rev-vdW-DF2 gives CH$_{3}$CH$_{2}$CH$_{2}$CH* → CH$_{3}$CH$_{2}$CH$_{2}$C* + H* on Rh(111) (remark: this method missed its lab check) an activation barrier from the adsorbed reactant of 0.03 eV.
ωB97M-V//ωB97X-D3(BJ) predicts that the reaction of Al(CH$_{3}$)$_{3}$ with H$_{2}$O$_{2}$ to form Al(CH$_{3}$)$_{2}$(OOH) and CH$_{4}$ in the gas phase has a reaction enthalpy at 298 K of -156.8 kJ/mol, a Gibbs energy of reaction at 100 °C and 1 bar of -146.4 kJ/mol, a Gibbs energy of reaction at 200 °C and 1 bar of -144.0 kJ/mol, a Gibbs energy of reaction at 300 °C and 1 bar of -141.5 kJ/mol and a Gibbs energy of reaction at 400 °C and 1 bar of -139.1 kJ/mol.
LDA predicts that polar orthorhombic (Pca21) ZrO$_{2}$ with Zn on 3.12% of the cation sites and compensating vacancies on 1.56% of the O sites (coherently strained (001) film, 0% biaxial, disorder represented by one Zr$_{31}$ZnO$_{63}$ quasirandom cell, single ferroelectric domain, 1-axis long, 3-axis parallel to the fluorite-referenced polarization) (remark: not checked against measurements) has an elastic constant C11 of 375 GPa, an elastic constant C22 of 376 GPa, an elastic constant C33 of 370 GPa, an elastic constant C23 of 130 GPa, an elastic constant C13 of 123 GPa and an elastic constant C12 of 154 GPa.
r2SCAN+rVV10 predicts that Si$_{2}$Cl$_{6}$ adsorbed at the bare (-111) face of monoclinic HfO$_{2}$ (not dissociated, surface concentration 0.76E14 cm-2) (remark: not checked against measurements; at best metastable, as a reacted form is lower in r2SCAN+rVV10) has an adsorption energy (negative if bound) of -2.48 eV.
ωB97M-V/SMD//B3LYP-D4 predicts that the aqueous reaction CH3COOH + Ti(OH)3(NHTi(OH)3) → Ti(OH)3(OC(O)(CH3)) + Ti(OH)3(NH2) (undissociated molecules at 1 mol/L in pure water, no explicit solvent) (remark: checked against only a few measurements) has a Gibbs energy of reaction at 25 °C of -66.1 kJ/mol and an electronic energy of reaction of -54.9 kJ/mol.
BEEF-vdW on rescaled rev-vdW-DF2 geometries gives As in place of one Si atom in the top plane of the Si-terminated MnP-type RhSi(011) surface (indexed with b < a < c) (remark: the same calculation in rev-vdW-DF2 missed its lab check on pure metals) a substitution energy (As taken from gaseous AsH3 minus 3/2 H2, Si returned to solid Si) of -0.77 eV and a segregation energy (from the like site 4.2 Å deep, negative if this site is favored) of -0.81 eV.
unimolecular rate theory on r2SCAN-D4//PBE0-D3(BJ) gives gaseous WCl6 (10 Pa in N$_{2}$ carrier gas at 100 Pa) (remark: the same calculation in ωB97M-V missed its lab check on main-group rates; spin-orbit coupling is treated only roughly) a log10 of an upper bound on the total one-step unimolecular decomposition rate in s⁻¹ (100 °C) of -15.6, a log10 of an upper bound on the total one-step unimolecular decomposition rate in s⁻¹ (200 °C) of -8.5, a log10 of an upper bound on the total one-step unimolecular decomposition rate in s⁻¹ (300 °C) of -4.0, a log10 of an upper bound on the total one-step unimolecular decomposition rate in s⁻¹ (400 °C) of -1.0 and a temperature at which an upper bound on the total one-step unimolecular decomposition rate reaches 0.01 s⁻¹ of 365 °C.
r2SCAN+rVV10 predicts that RuO4 adsorbed on alpha-cristobalite SiO$_{2}$(101) with 4.9 surface hydroxyls per nm² present as single silanols (1.63 nm² supercell) has a shortest distance from the molecule's O to the surface's H of 2.14 Å and a net Bader charge of the adsorbed molecule of -0.02 e.
r2SCAN predicts that an oxygen divacancy (V$_{O}$–V$_{O}$) in bixbyite Y$_{2}$O$_{3}$ (most stable geometry for each charge state) (remark: a doubtful electronic state; not checked against measurements) has a transition level above valence band (+1/0) of 3.85 eV, a pressure coefficient of the transition level's height above the valence band (+1/0) of 3 meV/GPa and a pressure coefficient of the transition level's depth below the conduction band (+1/0) of 24 meV/GPa.
optB88-vdW//rev-vdW-DF2 gives the elementary step CH$_{3}$CH(CH$_{2}$)NC(CH$_{3}$)O* + O* → CH$_{3}$CH(CH)NC(CH$_{3}$)O* + OH* on Co(0001) (remark: not checked against measurements) a reaction energy (each species adsorbed separately) of 0.22 eV.
r2SCAN+rVV10 predicts that an inhibitor layer of benzoic acid (bound by PhCOOH → C7H5O2* + ½ H2) on Ru (0001), bare (1.57 nm² supercell) (remark: this method missed its lab check on layers' densities and losses) has a saturation coverage (until sites run out or further molecules gain over 2.0 eV less than the first) of 1.9 molecules per nm².
RPBE + a Boltzmann size-effect model predicts that PtCu3 (Pm-3m) (averaged over orientations, single crystal with fully diffuse surfaces) (remark: not checked against measurements; its bulk resistivity comes from a calculation that missed its lab check) has a square-wire resistivity at 295 K (5 nm wide) of 22.3 μΩ cm, a square-wire resistivity at 295 K (10 nm wide) of 13.0 μΩ cm, a square-wire resistivity at 295 K (20 nm wide) of 8.27 μΩ cm and a square-wire resistivity at 295 K (50 nm wide) of 5.35 μΩ cm.
PBEsol + Landauer transport gives Ti at the Σ3 (111) symmetric tilt boundary about [1-10] in bcc Mo (substitutional (Mo replaced), solute loading 5.82 atoms per nm²) (remark: the same calculation in r2SCAN missed its lab check on pure metals' clean boundaries; the solute hardly binds there; the solute's site lies off the boundary plane; the functionals differ widely on the added resistance; may not be converged) a specific resistance added to the clean boundary's of 0.077 fΩ m², a specific resistance of 0.849 fΩ m², a mean electron reflection probability of 51.5 % and a Landauer conductance per area of 0.6063 ×10¹⁵ S/m².
r2SCAN+rVV10 predicts that tricarbonyl(trimethylenemethane)ruthenium adsorbed on a full inhibitor layer of (dimethylamino)trimethylsilane (bound by SiMe3(NMe2) + H* → SiC3H9* + C2H7N; 2.7 per nm²), less one molecule per cell, on OH-terminated amorphous Al$_{2}$O$_{3}$ (7.2 OH nm⁻²) (1.11 nm² supercell) (remark: one patch of a glass that a learned potential made; the slab has a lower form) has a shortest distance from the molecule's H to the surface's Al of 2.86 Å, a height of the precursor's Ru above the undisturbed layer's top heavy atom of -0.7 Å and a net Bader charge of the adsorbed molecule of -0.01 e.
HSE06 ΔSCF on r2SCAN geometries gives the O-B pair (O$_{i}$–B$_{Si}$) in zinc-blende Si$_{0.5}$Ge$_{0.5}$ (No. 216) (an ordered alloy, charge -1, atom: O with 1 Si at 1.60 Å and 1 Ge at 1.81 Å, part of the defect) (remark: such values missed their lab check; one k-point can split like atoms by about 0.3 eV) a core-level O 1s binding-energy shift (relative to interstitial O at charge 0) of -0.38 eV.
LAK on r2SCAN geometries predicts that an O atom (bonded to 1 In and 2 Ga; 3.26 Å from the defect) at an O vacancy (charge +2; the missing O was bonded to 3 In and 1 Ga; nearest metals In at 2.0 Å, In at 2.2 Å, Ga at 2.8 Å, In at 2.8 Å and In at 3.5 Å) in InGaZnO$_{4}$ quenched into the amorphous state at 270 K ps⁻¹ (remark: such values missed their lab check; a learned potential made the glass; the structure isn't a minimum in HSE06; includes a lasting rearrangement of the glass) has a quadrupole coupling C_Q of ¹⁷O of 5.22 MHz.
ωB97M-V//ωB97X-D3(BJ) predicts that the electron-impact fragmentation of RuF2Cl gas into the cation RuFCl⁺ and the atomic anion F⁻ (remark: not checked against measurements) has a thermochemical threshold energy at 0 K of 10.12 eV.
r2SCAN+rVV10 predicts that a neutral Mg atom on In's site in clean InN(0001)-2×2 with In adatoms (1.30 nm² cell) (remark: the polar slab has an unscreened field) has a Bader charge of the Mg atom (in an adatom's place) of 0.86 e, a Bader charge of the Mg atom (in the top atomic layer (a threefold site)) of 1.68 e, a Bader charge of the Mg atom (in the third atomic layer) of 1.70 e and a Bader charge of the Mg atom (in the fifth atomic layer) of 1.70 e.
CCSD(T)//ωB97X-D3(BJ) predicts that the dissociative attachment process e + SiHBrI$_{2}$ → Br⁻ + SiHI$_{2}$ in the gas phase (remark: not checked against measurements) has a thermochemical threshold energy at 0 K of 0.45 eV.
LAK on r2SCAN geometries predicts that InGaZnO4 (R3m) with Si on 6.25% of the Zn sites (7.7×10²⁰ cm⁻³) (crystal with Ga and Zn in separate layers, periodic array of neutral dopants, at the undoped r2SCAN lattice, site symmetry m, no spin-orbit coupling) (remark: not checked against measurements) has a shift of the valence band edge on doping (aligned at the host's cores) of -0.053 eV, a spectral weight kept by the valence band edge of 78 %, a share of the valence band edge on Si of 0.1 %, a shift of the conduction band edge on doping (aligned at the host's cores) of -0.056 eV, a spectral weight kept by the conduction band edge of 98 % and a share of the conduction band edge on Si of 0.4 %.
HISS gives a Mg atom occupying a Si lattice site in 4H-SiC (Si_k site, net magnetic moment 1 μB when the charge is -1 and 0 μB when it is -2) (remark: such barriers missed their lab check, and real ones can be far lower) a classical capture barrier from the configuration-coordinate curves (electron capture at charge -1) of 1.42 eV, a Marcus capture barrier (electron capture at charge -1) of 1.63 eV and a Marcus capture barrier (hole capture at charge -2) of 0.46 eV.
r2SCAN+rVV10 predicts that wurtzite Al$_{0.75}$Sc$_{0.25}$N doped with 8.33% Ga on the cation sites ((0001) layer biaxially strained by -1%, one Al$_{32}$Sc$_{12}$Ga$_{4}$N$_{48}$ quasirandom cell, no configurational averaging) (remark: not checked against measurements) has a lattice constant a of 3.191 Å and a lattice constant c of 5.075 Å.
r2SCAN+rVV10//rev-vdW-DF2 gives the CH$_{3}$CH$_{2}$CH$_{2}$CH$_{3}$ adsorbate on the N/Ti-terminated TiN(100) facet (remark: the same calculation in rev-vdW-DF2 missed its lab check on binding energies) a harmonic free energy of adsorption at 10 Pa (200 °C) of 0.60 eV, a harmonic free energy of adsorption at 10 Pa (300 °C) of 0.83 eV and a harmonic free energy of adsorption at 10 Pa (400 °C) of 1.05 eV.
PBEsol + Boltzmann transport with a constant mean free path predicts that CaGaN (No. 129) (crystal structure from r2SCAN) (remark: the same calculation in r2SCAN missed its lab check; so anisotropic that a polycrystal's value can lie far from the mean) has an ordinary weak-field Hall coefficient at 295 K (negative if electron-like) (field along a) of -9.18 ×10⁻¹⁰ m³/C, an ordinary weak-field Hall coefficient at 295 K (negative if electron-like) (field along c) of -1.06 ×10⁻¹⁰ m³/C and an ordinary weak-field Hall coefficient at 295 K (negative if electron-like) (averaged over directions) of -6.47 ×10⁻¹⁰ m³/C.